Simulation summary

With r²SCAN, we obtain for a free-standing [111] NW (diameter 0.59 nm) of Al (Fm-3m, No. 225) (12 atoms per repeat) a N<sub>broken</sub>/N<sub>bulk</sub> for bonds no longer than 3.38 Å in the ideal cut of 46 % and a fraction of undercoordinated atoms in the ideal bulk-cut structure of 100 %.